Computed values

monoclinic GeSi3C6 (No. 8), -2% biaxial strain in the (001) plane by GFN1-xTB (tight binding) (remark: doubtful: it relaxed to a cell whose proportions differ from the given one's by over 8%) => density of states within about 0.2 eV of the Fermi level 0.343 states/eV per atom, energy relative to the unstrained cell 6.703 meV/atom, mean in-plane stress, positive in tension -5.657 GPa
tetragonal VNb2GeSi5 (No. 107) by DFT (r2SCAN) => density of states within about 0.2 eV of the Fermi level 0.324 states/eV per atom
trigonal Au3Ag2Cu2Al2 (No. 156), at 4.5 GPa by DFT-PBEsol => density of states within about 0.2 eV of the Fermi level 0.275 states/eV per atom
orthorhombic monostrontium ruthenate (No. 74), +3% shear strain between [010] and [100] by DFT-PBEsol => density of states within about 0.2 eV of the Fermi level 0.489 states/eV per atom, spin polarisation near the Fermi level -20.27 %, largest spin moment on one atom 0.966 μB, energy relative to the unstrained cell 0.382 meV/atom, shear stress 0.609 GPa; vs observed: unstrained SrRuO3 (perovskite, Pnma): ordered moment 1.4 μB (for Ru, neutron diffraction)
tetragonal ScNbSi4 (No. 139) by revTPSS => density of states within about 0.2 eV of the Fermi level 0.527 states/eV per atom
Pt2Pd2GeSi3 (Pm) by SCAN => density of states within about 0.2 eV of the Fermi level 0.248 states/eV per atom
Ga4AsBi3 (Amm2) by r2SCAN+SOC => density of states within about 0.2 eV of the Fermi level 0.102 states/eV per atom
orthorhombic Ag3Cu3Sn2 (No. 25), +0.75% biaxial strain in the (001) plane by revPBE+D3(BJ) => density of states within about 0.2 eV of the Fermi level 0.255 states/eV per atom
orthorhombic Sn3Ge5C2 (No. 44), -1.5% biaxial strain in the (001) plane by revPBE+D3(BJ) (remark: doubtful: the k-mesh, or the interpolation on it, may be too coarse) => density of states within about 0.2 eV of the Fermi level 0.160 states/eV per atom
cubic MnRhCd2 (No. 225), at 4.5 GPa by LDA (VWN) => density of states within about 0.2 eV of the Fermi level 0.599 states/eV per atom, mean Fermi velocity 4.462 10⁵ m/s, spin polarisation near the Fermi level -31.64 %, largest spin moment on one atom 3.595 μB
tetragonal NbTiO4 (No. 119) by DFT-PBE => density of states within about 0.2 eV of the Fermi level 0.588 states/eV per atom, spin polarisation near the Fermi level 73.48 %, largest spin moment on one atom 0.460 μB
rhombohedral PtAgCu2 (No. 166) by DFT-PBE => density of states within about 0.2 eV of the Fermi level 0.331 states/eV per atom, mean Fermi velocity 8.993 10⁵ m/s
orthorhombic AgCuAl (No. 44), at 3 GPa by RPBE => density of states within about 0.2 eV of the Fermi level 0.217 states/eV per atom, mean Fermi velocity 11.18 10⁵ m/s
hexagonal CdCePd (No. 189), on the lattice of MgCePd by DFT (r2SCAN) (remark: doubtful: the run may have ended in a false, metastable or unconverged electronic or spin state) => density of states within about 0.2 eV of the Fermi level 2.552 states/eV per atom, spin polarisation near the Fermi level 70.49 %, largest spin moment on one atom 0.745 μB
hexagonal TaMoP2Cl2 (No. 187) by WC => density of states within about 0.2 eV of the Fermi level 0.658 states/eV per atom
hexagonal Ti4AlGeC2 (No. 187) by DFT-PBE => density of states within about 0.2 eV of the Fermi level 0.396 states/eV per atom
rhombohedral Y3AsSe3 (No. 160) by DFT-PBEsol => density of states within about 0.2 eV of the Fermi level 0.836 states/eV per atom
monoclinic WTi3Si4 (No. 6) by PW91 => density of states within about 0.2 eV of the Fermi level 0.561 states/eV per atom
monoclinic MnFe2CoNi2 (No. 10), -0.8% uniaxial strain along [010] by DFT-PBE => density of states within about 0.2 eV of the Fermi level 0.707 states/eV per atom, spin polarisation near the Fermi level -43.74 %, largest spin moment on one atom 3.206 μB, energy relative to the unstrained cell 0.338 meV/atom, uniaxial stress, positive in tension -1.042 GPa
W (Im-3m) by DFT-PBEsol => density of states within about 0.2 eV of the Fermi level 0.454 states/eV per atom, mean Fermi velocity 8.376 10⁵ m/s, shear modulus (Hill average) 157.1 GPa, Young's modulus (Hill average) 407.7 GPa, elastic constant C11 568.1 GPa, elastic constant C12 219.1 GPa; vs observed: shear modulus 150 GPa (approximate), Young's modulus 400 GPa (bcc), C11 523.3 GPa (single crystal, 298 K), C12 198 GPa (bcc, single crystal, 298 K)
δ′-dititanium nitride, +1.5% biaxial strain in the (001) plane by DFT (r2SCAN) => density of states within about 0.2 eV of the Fermi level 0.466 states/eV per atom
hexagonal CdZnAsF (No. 187), at 6 GPa by DFT (LDA) => density of states within about 0.2 eV of the Fermi level 0.137 states/eV per atom
Hf2Ti2CN3 (R3m), +2% biaxial strain in the (0001) plane, other dimensions held by DFT-PBE => density of states within about 0.2 eV of the Fermi level 0.393 states/eV per atom, energy relative to the unstrained cell 15.64 meV/atom, mean in-plane stress, positive in tension 11.30 GPa
tetragonal Fe6PtNi (No. 123), -1.5% biaxial strain in the (110) plane by DFT (LDA) => density of states within about 0.2 eV of the Fermi level 1.058 states/eV per atom, spin polarisation near the Fermi level -52.88 %, largest spin moment on one atom 2.640 μB
monoclinic Fe3Rh3AsP2 (No. 6), on the lattice of Fe3Co3AsP2 by DFT-PBE => density of states within about 0.2 eV of the Fermi level 0.623 states/eV per atom, spin polarisation near the Fermi level -50.04 %, largest spin moment on one atom 2.146 μB
tetragonal Ta3Ga2 (No. 127), +2% biaxial strain in the (110) plane, other dimensions held by DFT-PBE => density of states within about 0.2 eV of the Fermi level 0.351 states/eV per atom, energy relative to the unstrained cell 16.51 meV/atom, mean in-plane stress, positive in tension 7.713 GPa
face-centered cubic gold, at 4 GPa by DFT (r2SCAN) => density of states within about 0.2 eV of the Fermi level 0.267 states/eV per atom, mean Fermi velocity 14.36 10⁵ m/s
tetragonal Ru2Cu3Al5 (No. 123) by DFT-PBE (remark: doubtful: the k-mesh, or the interpolation on it, may be too coarse) => density of states within about 0.2 eV of the Fermi level 0.246 states/eV per atom
cubic Mo6GaAl (No. 200) by DFT-PBEsol => density of states within about 0.2 eV of the Fermi level 0.444 states/eV per atom
tetragonal RuNiAl3 (No. 107), at 5 GPa by PW91 => density of states within about 0.2 eV of the Fermi level 0.314 states/eV per atom
trigonal TaWS2Se2 (No. 156), +2.4% biaxial strain in the (0001) plane by DFT-PBE => density of states within about 0.2 eV of the Fermi level 0.426 states/eV per atom
B2 CoFe by DFT-PBE => density of states within about 0.2 eV of the Fermi level 0.719 states/eV per atom, spin polarisation near the Fermi level -62.28 %, largest spin moment on one atom 2.749 μB; vs observed: ordered moment 3 μB (CuZn type, for Fe, ordered state)